First-principles data

According to r2SCAN, the (111) Sc3GaO6 surface in Ia-3 has a non-dissociative H2 adsorption energy with the r2SCAN functional of -0.13 eV.
According to r2SCAN, the (110) Na3SrNb4O12 surface in Im-3 has a non-dissociative H2 adsorption energy with the r2SCAN functional of -0.18 eV.
According to r2SCAN, the (0001) K2B3C13 surface in P6/mmm has a non-dissociative H2 adsorption energy with the r2SCAN functional of -0.15 eV.
At the r2SCAN level, the (1-22) Ba3LaCu4OSe4F3 surface in P-1 shows a non-dissociative H2 adsorption energy with the r2SCAN functional of -0.12 eV.
According to r2SCAN, the (010) K16Zn8OTe15 surface in Pmn2_1 has a non-dissociative H2 adsorption energy with the r2SCAN functional of -0.12 eV.
At the r2SCAN level, the (201) Ca2Zr3O8 surface in P-1 shows a non-dissociative H2 adsorption energy with the r2SCAN functional of -0.15 eV.
According to r2SCAN, the (0001) ilmenite-type ZnSiO3 surface has a non-dissociative H2 adsorption energy with the r2SCAN functional of -0.13 eV.
According to r2SCAN, the (0001) surface of Ti6TaV7S26 in P-3 has a non-dissociative H2 adsorption energy with the r2SCAN functional of -0.32 eV.
At the r2SCAN level, the (001) surface of Pa2GeSe in I41/amd shows a non-dissociative H2 adsorption energy with the r2SCAN functional of -0.30 eV.
According to r2SCAN, the (010) surface of Li4MgO3 in Imm2 has a non-dissociative H2 adsorption energy with the r2SCAN functional of -0.09 eV.
At the r2SCAN level, the (111) Tm2SnS4 surface in Fd-3m shows a non-dissociative H2 adsorption energy with the r2SCAN functional of -0.23 eV.
At the r2SCAN level, the (101) Ti4PdZnGa10 surface in P4/mmm shows a non-dissociative H2 adsorption energy with the r2SCAN functional of -0.44 eV.
At the r2SCAN level, the (001) Sr6Ru5O18 surface in P2_1/c shows a non-dissociative H2 adsorption energy with the r2SCAN functional of -0.10 eV.
At the r2SCAN level, the (001) surface of BaIr3O6 in Cmcm shows a non-dissociative H2 adsorption energy with the r2SCAN functional of -0.16 eV.